Computed values

With BEEF-vdW on rev-vdW-DF2 geometries, we obtain for an ordered monolayer of the phosphonic acid C18H39O3P (R-PO(OH)2 → RPO3H* + ½ H2, R = octadecyl) on clean Cu(111) (Γ = 5.21 molecules nm⁻², 2/cell) (remark: not checked against measurements) an energy of reaction per attached molecule starting from the unfunctionalised substrate and the gas (negative if downhill) of -1.71 eV and a substrate work function before coating of 4.99 eV.
With rev-vdW-DF2, we obtain for an ordered monolayer of the thiol C8H18S (R-SH → RS* + ½ H2, R = octyl) on clean W(110) (Γ = 4.72 molecules nm⁻², 1/cell) (remark: not checked against measurements) an energy of reaction per attached molecule starting from the unfunctionalised substrate and the gas (negative if downhill) of -2.96 eV, an areal reaction energy ΔE/A (uncoated surface and gas as reference, ΔE < 0 favorable) of -13.9 eV/nm² and a substrate work function before coating of 5.09 eV.
With optB88-vdW on rev-vdW-DF2 geometries, we obtain for an ordered monolayer of the aminosilane C10H17NSi (O-H* + R-SiMe2(NMe2) → O-SiMe2R* + HNMe2, R = phenyl) on hydroxylated α-Al2O3(0001), with 15.3 bridging OH per nm² (2.04 molecules per nm², 2 per cell) (remark: not checked against measurements) an energy of reaction per attached molecule starting from the unfunctionalised substrate and the gas (negative if downhill) of -0.94 eV.
Calculations on an ordered monolayer of the carboxylic acid C7H6O2 (R-COOH → RCOO* + H*, R = phenyl, H* on a surface anion) on bare (001)-oriented monoclinic HfO2 surface (Γ = 2.53 molecules nm⁻², 2/cell) with optB88-vdW on rev-vdW-DF2 geometries (remark: not checked against measurements; includes a rearrangement of the surface) yield an energy of reaction per attached molecule starting from the unfunctionalised substrate and the gas (negative if downhill) of -3.10 eV.